DFT results

We ran r2SCAN meta-GGA on Sr6CaH12 (R-3) and found that its ΔEf is -0.6 eV atom⁻¹.
We ran r2SCAN meta-GGA on ZnBe2Se3 (Cc) and found that its ΔEf is -0.9 eV atom⁻¹.
When GaLa3Ni3 (Cmcm) is calculated with r2SCAN meta-GGA, the ΔEf is -0.4 eV atom⁻¹.
When Ca2Ni6P5 (I4/mmm) is calculated with r2SCAN meta-GGA, the ΔEf is -0.8 eV atom⁻¹.
When delta-NW (P-6m2) is calculated with r2SCAN meta-GGA, the ΔEf is -0.2 eV atom⁻¹. Experimentally, it has a formation enthalpy of -0.127 eV/atom (δ, WC-type, 298 K).
When Al2CNb3 (P4_132) is calculated with r2SCAN meta-GGA, the ΔEf is -0.6 eV atom⁻¹.
We ran r2SCAN meta-GGA on Mo3Te4 (R-3) and found that its ΔEf is -0.3 eV atom⁻¹.
We ran r2SCAN meta-GGA on chalcopyrite MgP2Sn and found that its ΔEf is -0.4 eV atom⁻¹.
When MoPt2-type Ni2V is calculated with r2SCAN meta-GGA, the ΔEf is -0.2 eV atom⁻¹.
We ran r2SCAN meta-GGA on Ca2MgNi16 (R3m) and found that its ΔEf is -0.1 eV atom⁻¹.
We ran r2SCAN meta-GGA on HfNa2O3 (Pnma) and found that its ΔEf is -2.7 eV atom⁻¹.
We ran r2SCAN meta-GGA on In3Lu3Pd2 (P-62m) and found that its ΔEf is -0.8 eV atom⁻¹.
We ran r2SCAN meta-GGA on Co6GaSn (P4/mmm) and found that its ΔEf is 0.0 eV atom⁻¹.
We ran r2SCAN meta-GGA on nickelphosphide (Ni3P) and found that its ΔEf is -0.4 eV atom⁻¹. Experimentally, it has a formation enthalpy of -50.2 kcal/mol (298 K).
When MgTa2Ni9 (P4/mmm) is calculated with r2SCAN meta-GGA, the ΔEf is -0.3 eV atom⁻¹.
When Hf2Mn3Ni (R-3m) is calculated with r2SCAN meta-GGA, the ΔEf is -0.3 eV atom⁻¹.
We ran r2SCAN meta-GGA on C3Hf4O (Cmmm) and found that its ΔEf is -1.6 eV atom⁻¹.
When SnTa8 (I4/mmm) is calculated with r2SCAN meta-GGA, the ΔEf is 0.0 eV atom⁻¹.
When chalcopyrite CdSnP2 (I-42d) is calculated with r²SCAN+rVV10, the ΔEf is -0.2 eV atom⁻¹. Measurements on it find a formation enthalpy of -89.8 kJ/mol.
When Al5Cu2Y (Immm) is calculated with r2SCAN meta-GGA, the ΔEf is -0.4 eV atom⁻¹.
When MoPdZr2 (Fm-3m) is calculated with r2SCAN meta-GGA, the ΔEf is -0.3 eV atom⁻¹.
When CoMn6Ru (Cmmm) is calculated with r2SCAN meta-GGA, the ΔEf is -0.1 eV atom⁻¹.
When alpha-AsGaO4 is calculated with r2SCAN meta-GGA, the ΔEf is -1.6 eV atom⁻¹. As measured, it has a formation enthalpy of -240.6 kcal/mol (298 K).
We ran r2SCAN meta-GGA on CSc2 (P-3m1) and found that its ΔEf is -0.6 eV atom⁻¹.